DFT results

We ran rev-vdW-DF2 on HI adsorbed on Mo(110) already carrying 1.7 C₆H₆ adsorbates per square nanometre (periodic surface cell of 1.75 square nanometres) and found that its shortest bond from adsorbate I to surface Mo is 2.80 Å and its I-H bond length within the adsorbate is 1.81 Å.